Simulation summary

PBEsol on HSE06 geometries gives a hafnium dopant on an aluminum site next to a carbon dopant on a nitrogen site (Hf_Al–C_N) in wurtzite aluminium nitride (P63mc) (charge +1, spin 1/2, about C3v symmetry, nucleus: Al with 3 N at 1.87 to 1.89 Å and 1 C at 1.97 Å, 1.97 Å from the atom with the most spin, mean of 3 alike) (remark: the isotropic part lacks core polarization) a ²⁷Al Fermi contact coupling A_iso of -18.5 MHz and a b(²⁷Al) = (A∥ − A_iso)/2 of 1.54 MHz.
HSE06 (partly with r2SCAN force constants) + T-matrix gives an aluminum dopant on an indium site (Al_In) in bixbyite diindium trioxide (In site with S6 symmetry, neutral charge state) (remark: not checked against measurements) a ν_res, lowest resonant scattering frequency of phonons, sharp or broad, from phase shifts of 4.8 THz.
r2SCAN meta-GGA predicts that Ir dissolved interstitially in a-SiCN:H with 21% H (charge state +1, averaged over the lowest-energy site in each cell) (remark: this method missed its lab check; the glass is a bond-switching model; the guest binds to a flaw of the glass in some cells) has a minimum interatomic distance to Ir of 1.58 Å.
r2SCAN molecular dynamics predicts that the recoil ejection of Ge from the surface of bare GeO2(110) (rutile) (kick along the outward normal to the Ge atom, which has 6 Ge-O bonds to the surface and lies 1.09 Å below the highest atom, 1.07 nm² cell at 0 K, one trajectory after a recoil of 9.053 eV, the departing fragment being the kicked atoms with any ligands that hung on them, less any that have broken away) (remark: may be off, as the trajectory didn't conserve energy well) has a drag-back force on the escaping fragment at 195.11 fs of -1.04 eV/Å.
RPBE//r2SCAN+rVV10 predicts that the reaction N2H4(g) + C2H5* → N2H3* + C2H6(g) (exchange with a surface group; the molecule's H atom bonds to the surface group's C atom, and the rest of the molecule stays on the surface) at a surface Ga atom on H-precovered GaN(0001), reaction site excepted (3/4 ML H, with an H-terminated Ga neighbour, 1.05 nm² supercell) (remark: not checked against measurements) has an adsorption energy before reaction (negative if bound) of -1.00 eV, a reaction energy from separated reactants to separated products of -0.75 eV, a reaction energy ΔE, separated reactants → adsorbed products (before desorption) of -0.17 eV and a desorption energy of the gaseous product of -0.57 eV.
r2SCAN ΔSCF on r2SCAN+rVV10 geometries gives a surface Ga atom (bonded to H and 3 O; 0.2 Å below the adsorbate-free surface's top heavy atom) beside reacted SiHMe3 (split into C3H9Si (on O) and H (on Ga)) on pristine (010) facet of β-phase Ga2O3 (areal coverage of 0.73 per square nanometer) (remark: its lab check passed, but had no case like this; the surface is metastable, as it has a lower form; other products may be lower) a Ga 2p3/2 core-level shift with respect to the substrate line of -0.41 eV, an initial-state contribution to the substrate-referenced gallium 2p3/2 binding-energy shift of -0.30 eV and a final-state term of ΔEB(Ga 2p3/2) relative to the substrate peak of -0.11 eV.
DD-PBE0 on HSE06 geometries predicts that an yttrium dopant on a hafnium site next to a tantalum dopant on a hafnium site (Y_Hf–Ta_Hf) in monoclinic hafnium(IV) oxide (P21/c) (charge +1, spin 1/2, about C1 symmetry, nucleus: Hf with 7 O at 2.03 to 2.29 Å, 2.14 Å from the atom with the most spin) (remark: the isotropic part lacks core polarization) has a Hf-177 isotropic HFCC of -17.3 MHz and a ¹⁷⁷Hf anisotropic hyperfine parameter b (A∥ = a + 2b) of -0.77 MHz.
HSE06 at r2SCAN's lattice gives a silicon dopant on an indium site next to a beryllium dopant on an indium site (Si_In–Be_In) in zinc-blende indium monophosphide (charge 0, Cs symmetry, local vibrational mode: the 3rd highest of 12 found about its light atoms) (remark: further local modes may be missing; the cell may be too small) a harmonic vibrational frequency (64-site supercell, single k-point) of 416 cm-1.
rev-vdW-DF2 gives solid Zr(C6H6NO)2(OtBu)2 (C6H6NO has SMILES [O-]Cc1ccccn1) (molecular crystal, space group P21/c, Z = 8 in the primitive cell, hypothetical structure based on the Ti analogue) (remark: this method missed its lab check on differences between like compounds; this functional's sublimation energies depend on the pseudopotentials) a vibrationless sublimation energy Δ_subE at 0 K of 154.1 kJ/mol, a ΔH_sub(298 K) estimated as ΔE_static − 2RT of 149.1 kJ/mol, a static sublimation energy without molecular relaxation of 164.3 kJ/mol and a molecular relaxation energy (gas-phase minimum minus isolated molecule at its crystal geometry) of -10.2 kJ/mol.
RPBE predicts that Fe_1 on Pt(100) (remark: the same calculation in r2SCAN+rVV10 missed its lab check on metal adatoms) has an adsorption energy relative to the free atom (negative = bound) of -4.712 eV.
DD-PBE0 on HSE06 geometries gives a nickel dopant on a boron site (Ni_B) in zinc-blende boron nitride (charge +1, spin 1, about Cs symmetry, nucleus: B with 4 N at 1.53 to 1.57 Å, 2.61 Å from the atom with the most spin, mean of 2 alike) a ¹¹B isotropic HFCC of -2.13 MHz, a ¹¹B anisotropic hyperfine constant b (A∥ = a + 2b) of 1.39 MHz, a CQ(¹¹B) of -0.26 MHz and a site spin magnetisation (Voronoi-cell integration) of 0.003 electrons.
PBE0-D3(BJ)/SMD//B3LYP-D4 predicts that the oxidation of the Ge–Si bond in the SiGe cluster model Ge(OH)2F-SiH3 by HO2⁻ in water (stepwise oxidation mechanism, 3 additional explicit waters, etchant concentration 1 mol/L) (remark: this method missed its lab check; the change with temperature is unreliable; another path, with a much lower barrier, may be taken instead; ωB97M-V's barriers for Ge and SiGe are far above those from measured etch rates) has a log₁₀(k_TST/s⁻¹) per bond (80 °C, [etchant] = 1 M) of 7.5.
DFT-LDA gives wurtzite ZnO with Li on 8.33% of the cation sites and B on 8.33% of the cation sites (stress-free, one quasi-random Zn40Li4B4O48 cell, uniform polarization reversal through the layered hexagonal structure) (remark: not checked against measurements) a barrier height for polarization switching of 162.8 meV per formula unit, an energy of the switched state relative to the initial state, with the dopant sites unchanged of -4.2 meV per formula unit and a spontaneous polarisation along c, taken as half the switched charge of 92.3 μC/cm².
PBEsol ΔSCF on r2SCAN+rVV10 geometries predicts that a C atom (in CHO2; bonded to H and 2 O) of reacted HCOOH (split into CHO2 (on Y) and H (on O)) on bare bixbyite Y2O3(111) (coverage 0.52 per nm²) (remark: not checked against measurements; other products may be lower; less sure, as electrons probably drifted into a level that the hole pulls down) has a C 1s binding energy shift vs. gaseous HCOOH (reference C bonded to H and 2 O) of -2.29 eV.
DD-RSH-CAM predicts that a copper dopant on a tantalum site (Cu_Ta) in ferroelectric lithium metatantalate (remark: less sure for a partly filled d or f shell; a charge may not be stable; this method missed its lab check) has a transition level ε(4-/3-) measured from the VBM of 6.34 eV and a transition level ε(4-/3-) measured down from the CBM of 0.20 eV.
r2SCAN+rVV10 gives the reaction O-InMe2* + tBuOH → O-InMe(OtBu)* + CH4 (co-reactant's ligand exchange; following O-H* + InMe3 → O-InMe2* + CH4; the grafted In is bonded to one O and one OH of the surface) on (101) surface of α-cristobalite SiO2 with 4.9 Q³ silanols per nm² (calculated in a cell of 1.63 square nanometers) (remark: charges from the smooth valence density) a Bader charge on the reacting In atom in the transition state of 1.64 e and a Bader charge on the reacting C atom in the transition state of -0.43 e.
r2SCAN meta-GGA gives an In atom (bonded to 6 O; 3.30 Å from the defect) at interstitial H (charge +1; as a hydroxyl; nearest metals In at 2.7 Å, In at 2.7 Å, In at 2.9 Å, Zn at 3.1 Å and In at 3.1 Å) in amorphous In-Ga-Zn oxide (In:Ga:Zn = 10:1:1) (remark: not checked against measurements; a learned potential made the glass; without the cell's charged background, about 0.2 eV higher per unit of positive charge; with the core hole its sign may differ) an initial-state indium 1s core-electron binding energy minus its mean value in the film without defects of -0.32 eV and an In 1s binding energy shift without final-state effects, relative to the same atom in the absence of the defect of 0.09 eV.
r2SCAN with HSE06 band edges gives an argon interstitial defect (Ar_i) in B-diniobium pentoxide (remark: a lower state may be missing; the carriers may be the host's own) a q_max (stable charge states) of 4 e and a minimum stable charge state of 0.00 e.
optB88-vdW//rev-vdW-DF2 predicts that AlH(CH3)2 adsorbed on Al/Sc-terminated Al3Sc(111) precovered with 2.5 Me-amd per nm² (2.03 nm² cell, Me-amd: N,N'-dimethylacetamidinate) (remark: the same calculation in rev-vdW-DF2 missed its lab check on clean surfaces; an adsorbed state may be short-lived; the clean surface's cell may differ in width) has a shift in adsorption energy vs. the clean surface (positive if weaker) of -0.09 eV.
RPBE//rev-vdW-DF2 gives the reaction AlI3* → AlI2* + I* on Al/Rh-terminated RhAl(110) precovered with 3.0 PF3 per nm² (1.01 nm² cell) (remark: a bond is so stretched that an adsorbate may be little more than its pieces; an adsorbed state may be short-lived; it may split as it lands; the layer rearranges into a higher form than its reference, and a lower one may exist; no saddle, as the path falls straight to the products) a maximum energy along the proposed reaction path, relative to the adsorbed reactant of 0.17 eV.
PBEsol (partly with r2SCAN force constants) + T-matrix gives an antimony dopant on a silicon site (Sb_Si) in beta-trisilicon tetranitride (P63/m) (in the q = +1 charge state) (remark: not checked against measurements; the defect's scattering is probably a little low; a charged defect's resonance can depend on the cell's size; this method makes the pure crystal's conductivity far too high) a ν_res, lowest resonant scattering frequency of phonons, sharp or broad, from phase shifts of 4.0 THz.
r2SCAN+rVV10 gives an orthorhombic (Pca2_1) Hf0.5Zr0.5O2(001) ferroelectric capacitor with O-terminated IrO2(100) electrodes at zero bias (8 cation planes thick, ordered alloy, rutile IrO2 strained to fit the film, abrupt single-domain model, polarization counted from cubic fluorite, with 1 O added for each outermost cation at its top interface) (remark: not checked against measurements; carriers spilled into the film in r2SCAN+rVV10, so barriers and fields reflect a pinned band edge, not the interface; such voltages were far off in lab checks, mostly with the wrong sign) a (φn^top − φn^bottom)/e at zero displacement field of 1.86 V.
DD-PBE0 on HSE06 geometries gives Te on Si's site next to a vacancy of Si in diamond cubic Si (Fd-3m) (charge 0, spin 1, about C3v symmetry, nucleus: Si with 4 Si at 2.35 to 2.37 Å, 2.37 Å from the atom with the most spin, mean of 6 alike) (remark: the ground state is unsure) a site spin magnetisation (Voronoi-cell integration) of 0.046 electrons.
ωB97X-D3(BJ) gives the reactant complex of the gas-phase protolysis MoI4 + CH3OH → Mo(CH3O)I3 + HI (triplet) an entropy minus the summed entropies of the isolated reactants, all at 1 bar and 298 K of -142.7 J/(mol K), a net charge of the first reactant fragment from Hirshfeld population analysis of -0.16 e and a Nα − Nβ on the first reactant fragment of 1.96.